Task: estimate the DFT (PBEsol) result for Ge-substituted ZnO in the zinc blende structure, 4.17% of cation sites, charge-balanced by empty cation sites (4.17% of cation sites) (stress-free, one quasi-random Zn44Ge2O48 cell) (remark: not checked against measurements).
Answer: lattice constant a 4.547 Å

Q: What does DFT (r2SCAN) give for an O atom (bonded to 2 In and 2 Zn; 3.95 Å from the defect) at an O vacancy holding one H (charge -1; as H on metal; the missing O was bonded to 3 In; nearest metals In at 1.4 Å, In at 2.2 Å, In at 2.6 Å, In at 3.6 Å and Ga at 3.8 Å) in amorphous In-Ga-Zn oxide (In:Ga:Zn = 4:1:1) (remark: such values missed their lab check; a learned potential made the glass; metals trap two of the electrons, and in HSE06 such forms are almost never as stable as charge +1; includes a lasting rearrangement of the glass)?
A: The quadrupole coupling C_Q of ¹⁷O is 3.79 MHz and the field-gradient asymmetry η is 0.48.

Q: What does DFT (PBEsol) give for the band of the scissor of NH2 bonded to Si (2 modes per cell) at the reacting site after the step N-H* + Mo(NtBu)2(NMe2)2 → N-Mo(NtBu)2(NMe2)* + HNMe2 on β-Si3N4(0001) surface terminated with 6.0 NH2 and 6.0 NH per nm² (1.5 nm² cell) (remark: not checked against measurements; the product may have lower forms; rough, from few k-points)?
A: The infrared intensity (per cell, summed over both in-plane directions) is 8.6 km/mol.

Task: estimate the G0W0@ωB97X-D3(BJ)//ωB97X-D3(BJ) result for gaseous RhF2(NH2) (name: amidodifluororhodium) (remark: not checked against measurements; a ground state's spin is unsure).
Answer: binding energy of occupied level 7 (counted from the highest, with levels of like energy grouped) 11.7 eV, binding energy of occupied level 8 (counted from the highest, with levels of like energy grouped) 13.0 eV, binding energy of occupied level 9 (counted from the highest, with levels of like energy grouped) 13.6 eV, binding energy of occupied level 10 (counted from the highest, with levels of like energy grouped) 13.7 eV, binding energy of occupied level 11 (counted from the highest, with levels of like energy grouped) 14.0 eV and binding energy of occupied level 12 (counted from the highest, with levels of like energy grouped) 14.4 eV